DFT results

Cu4SSeTe2 in P3m1, +2% biaxial strain in the (10-10) plane; SCAN+rVV10; D(E) averaged from about 0.2 eV below to about 0.2 eV above E_F: 0.712 states/eV per atom